Simulation summary

1. RuRhCoAl3 [P3m1], (11-20) surface, 4.1 Å film: GGA-PBEsol magnetic moment 0.23 μB per atom
2. rhombohedral Ti2GaC [R-3m, No. 166], (11-20) surface plane, 4.6 Å slab: HSE work function 3.68 eV
3. monoclinic Ti6C5F [C2/m, No. 12]: HISS density of states within about 0.4 eV of the Fermi level 0.238 states/eV per atom
4. orthorhombic Ce2Ni2Sn [Immm, No. 71], (010) surface plane, 8.6 Å slab: r²SCAN (remark: doubtful: it includes the strain energy of another functional's geometry) surface energy 1.04 J/m²
5. orthorhombic BaCd [Pmma, No. 51]: PET-OMat-S (machine-learned potential) shear modulus (Hill average) 13.29 GPa, Young's modulus (Hill average) 32.52 GPa, Poisson's ratio (Hill average) 0.223, longitudinal speed of sound in a polycrystal 2.647 km/s, transverse speed of sound in a polycrystal 1.581 km/s, elastic Debye temperature 153.6 K
6. Ca3Mg2In2 [Immm], (100) surface, 9.3 Å film: HSE12s work function 2.79 eV
7. tetragonal MgZr2Rh [P4mm, No. 99], (110) surface plane, 6.8 Å slab: HSE (remark: doubtful: it includes the strain energy of another functional's geometry) surface energy 1.68 J/m²
8. BaPdGe2 [R-3m]: DFT-LDA (remark: doubtful: it includes the strain energy of another functional's geometry) formation energy -0.69 eV per atom
9. hexagonal CsNiBr3 [P63/mmc, No. 194], (11-20) surface plane, 7.4 Å slab: r²SCAN+rVV10 largest spin moment on one atom 1.557 μB
10. monoclinic Au3Sn2Ge2 [C2/m, No. 12], (110) surface plane, 11.3 Å slab: r²SCAN mean distance to the nearest neighbour 2.635 Å, distance between the film's outermost nuclei 9.720 Å, shortest distance between two atoms 2.506 Å
11. orthorhombic WMo2VSe8 [Pmm2, No. 25], neutral Se vacancy defect (Va_{Se}) (next to 2 Mo and 1 V), supercell of 24 atoms: MS-PBEl density of states within about 0.4 eV of the Fermi level 0.271 states/eV per atom, spin polarisation near the Fermi level -13.54 %, net spin moment of the cell 1.765 μB, largest spin moment on one atom 1.327 μB
12. trigonal PbSnS2 [P3m1, No. 156]: HSE calculated widest gap near the Fermi level 0.370 eV, calculated gap between filled and empty levels 0.370 eV; vs observed: PbSnS2 (Pnma): optical gap = 1.05 eV
13. trigonal TlGeVCl6 [P312, No. 149]: PET-OMat-S (machine-learned potential) elastic constant C44 6.12 GPa, Poisson's ratio (Hill average) 0.345
14. orthorhombic Ca3TaN3 [Cmcm, No. 63], (001) surface plane, 12.7 Å slab: N12 electron affinity 2.50 eV
15. tetragonal CoPtNi3Al3 [P4mm, No. 99], neutral Co vacancy defect (VCo), supercell of 32 atoms: HSE density of states within about 0.4 eV of the Fermi level 0.366 states/eV per atom
16. orthorhombic Sr3Mg2Au3Sn [Amm2, No. 38], (010) surface plane, 13.5 Å slab: HSE12s calculated band gap 0.00 eV